Calculated properties

compound	case	method	remark	electron-impact ionisation rate coefficient for Maxwellian electrons at kT = 2 eV [m³/s]	electron-impact ionisation rate coefficient for Maxwellian electrons at kT = 3 eV [m³/s]	electron-impact ionisation rate coefficient for Maxwellian electrons at kT = 5 eV [m³/s]	electron-impact ionisation rate coefficient for Maxwellian electrons at kT = 10 eV [m³/s]
gaseous IrCl(PF3)	name: chloro(trifluorophosphine)iridium	binary-encounter-Bethe (BEB) theory on G0W0 levels//ωB97X-D3(BJ)	not checked against measurements	4e-16	3.2e-15	2.1e-14	1e-13